Calculated properties

* monoclinic As2Se3 [C2/m, #12], Ga substituting for As (Ga_{As}), Wyckoff letter i, multiplicity 4, bonded to 6 Se, mean bond length 2.68 Å: DD-RSH-CAM distance from the Ga atom to its nearest neighbour, Se (charge 0) 2.53 Å, displacement of the Ga atom from the lattice site (charge 0) 0.05 Å
* 2H-MoSe2, Ga substituting for Mo (Ga_{Mo}): HSE06 distance from the Ga atom to its nearest neighbour, Se (charge 0) 2.54 Å, displacement of the Ga atom from the lattice site (charge 0) 0.08 Å, distance from the Ga atom to its nearest neighbour, Se (charge -2) 2.51 Å, displacement of the Ga atom from the lattice site (charge -2) 0.09 Å